First-principles data

a 3-atom Sb cluster on a free monolayer of MoS2, with one top S in 16 missing, lowest form found, unreacted with the surface by r2SCAN+rVV10 (remark: this method missed its lab check) -> cluster binding energy per atom with respect to atoms in vacuum (> 0 if bound) 2.42 eV
H-terminated Si(110) (one H per top-layer Si atom), C atom (in C2H5; bonded to 2 H and C, and to Si of the surface) of reacted C2H4 (turned into C2H5 (with H from the slab, on Si)), coverage 0.80 per nm² by HSE06 ΔSCF on r2SCAN+rVV10 geometries (remark: other products may be lower) -> BE(C 1s) relative to E_vac of the surface prior to adsorption (single-line experimental calibration) 288.59 eV
reaction Ru(Me-amd)(CO)* → Ru(Me-amd)* + CO* on Ru(10-15), Me-amd: N,N'-dimethylacetamidinate by rev-vdW-DF2 (remark: this method puts whole depositions too far uphill) -> ΔE_r (each adsorbed species calculated separately) -0.17 eV
CH3C adlayer on the N-terminated ε-TaN(10-11) surface, 1.12 nm² cell by rev-vdW-DF2 (remark: the surface itself rearranges; at best metastable in rev-vdW-DF2; a forced packing, past saturation) -> Φ at 12.5 adsorbates per nm² 3.06 eV, average net Bader charge on each adsorbate at 12.5 nm^-2 -0.26 e
gallium(III) antimonide [F-43m], S substituting for Sb at the (110) antiphase boundary, charge +1 by r2SCAN (VASP) (remark: not checked against measurements) -> segregation energy at the site closest to the fault plane (negative = bound) 0.358 eV, E_seg at the most stable site near the fault, negative for binding -0.039 eV
gas-phase reaction Co(CO)2(NO)(N2) → Co(CO)(NO)(N2) + CO by a collision-limit estimate on r2SCAN-D4//PBE0-D3(BJ) (remark: not checked against measurements; the functionals disagree widely; the program warned about an electronic state) -> upper limit of log10 k∞ (k∞ in s⁻¹) at 200 °C -0.9, upper limit of log10 k∞ (k∞ in s⁻¹) at 300 °C 2.5, upper limit of log10 k∞ (k∞ in s⁻¹) at 400 °C 4.8
AlH2(AsH3)⁺ → AsH3⁺ + AlH2 (gas phase) by ωB97M-V//ωB97X-D3(BJ) (remark: not checked against measurements) -> dissociation energy (T = 0 K) 4.28 eV
dissociation of adsorbed CH3CH2CH into CH3CH2C* and H* on Si-terminated NiSi2(111) by optB88-vdW//rev-vdW-DF2 (remark: the same calculation in rev-vdW-DF2 missed its lab check) -> forward barrier E_a,fwd, referenced to the adsorbed reactant 1.54 eV
amorphous In-Ga oxide (In:Ga = 1:1), O atom (bonded to 1 In and 2 Ga at 1.84 to 2.23 Å), defect-free, quenched sample 3 by r2SCAN with semicore states (remark: such values missed their lab check; a learned potential made the glass) -> ¹⁷O C_Q 5.36 MHz
reaction Cu(hfac)2* → Cu(CF3C(O)CC(CF3)O)(hfac)* + H* on Al-terminated θ-CuAl2(001) precovered with 3.8 C2H5 per nm², 1.83 nm² cell, hfac: hexafluoroacetylacetonate by rev-vdW-DF2 (remark: this method missed its lab check on clean surfaces' barriers; the barrier may be too high, as the path starts above the reactants' lowest state; the layer rearranges into a higher form than its reference, and a lower one may exist) -> transition-state level on the energy profile, with the gas-phase reactant as zero -1.99 eV
the Σ27 (115)[1-10] symmetric tilt grain boundary in rock-salt HfN by PBEsol + Landauer transport (remark: the same calculation in r2SCAN missed its lab check on pure metals' clean boundaries) -> Sharvin-corrected specific resistance 2.12 fΩ m², average probability of electron reflection 70.0 %, area-normalized Landauer conductance 0.3309 ×10¹⁵ S/m²
the gas-phase reaction MoH2Cp2 + Si(NH2)4 → MoH(NH2)Cp2 + SiH(NH2)3, second reactant: a molecular model of an amino group; surface modeled: silicon nitride by PW6B95-D3(BJ)//ωB97X-D3(BJ) (remark: not checked against measurements) -> ΔH‡(298 K) relative to separated reactants on the singlet surface 213.4 kJ/mol
amorphous 2:1:2 indium-gallium-zinc oxide, In atom (with a share of the trapped electrons; neighbours O at 2.18, 2.21, 2.21, 2.34 and 2.36 Å; nearest metal In at 2.90 Å; 2.64 Å from the defect) at interstitial H (charge -1; as a hydroxyl; nearest metals In at 2.6 Å, In at 2.6 Å, Zn at 2.7 Å, Zn at 2.8 Å and Zn at 3.0 Å) by DFT-r2SCAN (remark: not checked against measurements; a learned potential made the glass; it may ionize in a larger cell; metals trap two of the electrons, and in HSE06 such forms are almost never as stable as charge +1; includes a lasting rearrangement of the glass; without the cell's charged background, about 0.2 eV higher per unit of positive charge; with the core hole its sign may differ) -> initial-state contribution to the In 1s binding energy shift from the average over In atoms in the defect-free film 0.06 eV, In 1s binding energy shift without final-state effects, relative to the same atom in the absence of the defect 0.14 eV
single Ta adatom at a densely packed step edge of Mo(110) by transition-state theory on PBEsol with r2SCAN+rVV10's prefactor (remark: the same calculation in r2SCAN+rVV10 missed its lab check on barriers) -> per-path rate constant for hopping along the foot of the step at 25 °C 47 s⁻¹, per-path rate constant for hopping along the foot of the step at 100 °C 6500 s⁻¹, per-path rate constant for hopping along the foot of the step at 250 °C 1.8e+06 s⁻¹, per-path rate constant for hopping along the foot of the step at 400 °C 3.9e+07 s⁻¹
gaseous Hf(SH), name: (sulfanyl)hafnium by r2SCAN-D4//ωB97X-D3(BJ) (remark: not checked against measurements) -> VDE of the anion after isomerisation 1.80 eV
pristine Mo(110) compared to a-SiO2 with a surface OH density of 4.1 per nm², initial uptake of Mo(CO)6 after the inhibitor butanal (100 Pa; a full layer wherever it stays), precursor at 10 Pa by transition-state theory on r2SCAN+rVV10 (no better than guessing on published processes) (remark: this method missed its lab check on sticking probabilities; first steps on ideal surfaces, not a film's selectivity; one patch of a glass that a learned potential made; the slab has a lower form; this approach missed its lab check on selectivity; uptake on Mo(110) may be too low) -> log10 of the Mo(110)/SiO2 uptake rate ratio at 150 °C -41.6, log10 of the Mo(110)/SiO2 uptake rate ratio at 250 °C -34.2, log10 of the Mo(110)/SiO2 uptake rate ratio at 350 °C -29.2
bixbyite In2O3 [Ia-3], Ru on In's site, charge +2, spin 3/2, on the In site with 6 O at a mean 2.18 Å, about S6 symmetry, nucleus: In with 6 O at 2.17 to 2.23 Å, 5.08 Å from the atom with the most spin, mean of 6 alike by r2SCAN on HSE06 geometries -> ¹¹⁵In nuclear quadrupole coupling constant 148 MHz, local spin population from Voronoi analysis 0.000 electrons
CH2CHCCH adsorbed on the Al/Ir-terminated IrAl(110) surface by detailed balance with unit sticking on rev-vdW-DF2 (remark: this method missed its lab check on binding energies) -> log10 of the desorption rate constant in s⁻¹ at 200 °C -11.3, log10 of the desorption rate constant in s⁻¹ at 300 °C -5.9, log10 of the desorption rate constant in s⁻¹ at 400 °C -2.2
interstitial F in a stack of amorphous SiO2 between Ru(0001) electrodes with 1.1 more O per nm², 3.5 Å inside the electrode from interface 2, 10.5×10¹³ per cm² by LAK (remark: one site in one model) -> QTAIM atomic charge of F -0.71 e
wet-etch step in which aqueous F⁻ breaks the Si-Ge bond of the SiGe cluster model SiF3-GeH3, 3 further explicit waters, etchant at 1 mol/L, associative path by DLPNO-CCSD(T)/CBS//B3LYP-D4 plus ωB97M-V/SMD solvation (remark: this method missed its lab check; no saddle was found, so a constrained structure stands in for it; in ωB97M-V/SMD it lies below a neighboring minimum, so is no barrier from that side) -> free energy of the Si–F bond-forming transition state TS1 relative to the isolated reactants at 25 °C 33.4 kJ/mol
single Cs adatom on a free-standing pristine 1H-MoTe2 monolayer, where it lands by r2SCAN+rVV10 -> Cs Bader charge 0.88 e, minimum Cs–Te separation 3.74 Å
a-TiO2 (4.1 OH/nm²), reaction O-[C3H9Si]* + HfCl4 → O-HfCl3* + [C3H9Si]Cl at a full inhibitor layer of (dimethylamino)trimethylsilane (bound by SiMe3(NMe2) + H* → SiC3H9* + C2H7N; 3.4 per nm²), 1.46 nm² cell by ωB97M-V//r2SCAN+rVV10 (remark: not checked against measurements; one patch of a glass that a learned potential made) -> reaction energy from the separated reactants to the separated products -0.64 eV
SiH3SiH2SiH2* → SiH2SiH2* + SiH3* reaction on silicon-terminated MnP-type RhSi(011) (axes b < a < c) by RPBE//rev-vdW-DF2 -> forward barrier E_a,fwd, referenced to the adsorbed reactant 0.67 eV
elementary step CH3C(O)CHC(CH2)O* + O* → CH2C(O)CHC(CH2)O* + OH* on Ni(111) by RPBE//rev-vdW-DF2 (remark: the barrier may be too low, as DFT didn't follow the whole path) -> activation barrier from reactants adsorbed at infinite separation 0.94 eV
initially unpassivated aluminum (110) surface with bromine adsorbed to an areal density of 4.4 atoms/nm², 0.90 nm² cell by r2SCAN+rVV10 (remark: from a provisional projection) -> mean Br-Al ICOHP for added Br bonded to 2 Al -3.70 eV, mean BO(Br–Al) by ICOBI, added Br bonded to 2 Al 0.54
subsurface interstitial H under the Si-terminated PtSi(011) surface, axes b < a < c, 1.3 H atoms/nm², most stable site up to 2.37 Å deep by rev-vdW-DF2 (remark: a host atom moved far off its site) -> lowest of the three vibrational frequencies of H (host atoms fixed) 540 cm^-1, ν_mid(H) (middle of 3 modes, fixed host) 873 cm^-1, wavenumber ν̃ of the highest of three localised hydrogen vibrations in a static lattice 1044 cm^-1
amorphous Al2O3 with 7.2 OH per nm², reaction [C2H3O2]* + Mo(PhEt)2 → [C2H3O2]Mo(PhEt)* + PhEt (Mo(PhEt)2 = bis(ethylbenzene)molybdenum) at a full inhibitor layer of acetic acid (bound by AcOH + OH* → C2H3O2* + H2O; 5.4 per nm²), 1.11 nm² cell by r2SCAN+rVV10 (remark: an unconfirmed saddle; one patch of a glass that a learned potential made; the reference layer relaxed to a lower form; the slab has a lower form) -> d_TS(Mo–O), reacting atoms 2.68 Å, r_TS(Mo–C), shortest of 6 reacting contacts 2.26 Å, d(Mo–C)_TS, longest of 6 reacting pairs 2.94 Å
m-hafnium dioxide, La incorporated on the Hf sublattice (La_Hf), charge 0, spin 1/2, about C1 symmetry, nucleus: Hf with 7 O at 2.02 to 2.29 Å, 3.89 Å from the atom with the most spin by DFT-HSE06 -> local spin population from Voronoi analysis 0.005 electrons, p-projected spin magnetization within the atom's PAW sphere 0.001 electrons, d contribution to the site's PAW-sphere spin magnetisation 0.002 electrons
gaseous Ta(OEt)⁻, quartet, anion of: ethoxotantalum by ωB97X-D3(BJ) -> Ta Hirshfeld charge -0.62 e, Hirshfeld charge of the OEt ligand -0.37 e, integrated spin density on the Ta atom (Hirshfeld partitioning) 2.93, spin population on the ethoxido ligand from Hirshfeld analysis 0.07
post-reactive complex for SnCl4 + Zn(C2H5)2 → Sn(C2H5)Cl3 + Zn(C2H5)Cl (ligand exchange, gas phase), singlet by r2SCAN-D4//ωB97X-D3(BJ) (remark: not checked against measurements) -> enthalpy change from the free reactants at 298 K -143.9 kJ/mol
an extra Ir atom in amorphous TaN, relaxed from the largest voids, mean over sites by DFT-r2SCAN (remark: a learned potential made the glass) -> net Bader charge on Ir at the saddle point of the lowest-barrier jump -0.78 e, QTAIM atomic volume of Ir at the saddle point of the hop with the smallest migration barrier 20.3 Å3, magnetic moment of Ir at the saddle point of the jump with the lowest migration barrier 0.0 μ_B, nearest-neighbor distance of Ir at the saddle point of the lowest-barrier hop 2.17 Å
SiF3 adsorbed on Ru/Si-terminated CsCl-type RuSi(110) by r2SCAN+rVV10//rev-vdW-DF2 (remark: the same calculation in rev-vdW-DF2 missed its lab check) -> ΔE_f (vs. HF(g), SiH4(g), H2(g)) -5.19 eV